- TiZnAl (space group #187): HSEsol calculated E_gap 0.00 eV
- NaGeO6I (space group #149): HSE06 V/N 12.6 Å3/atom